Calculated properties

| crystal | space group | system | theory | result |
|---|---|---|---|---|
| LaAu2 | P6/mmm | (10-12) surface | DFT (r2SCAN) | workfunction 3.33 eV |
| monoclinic KTl3Se2 | C2/m, no. 12 | - | r2SCAN+rVV10 | cell volume per atom 31.9 Å³/atom |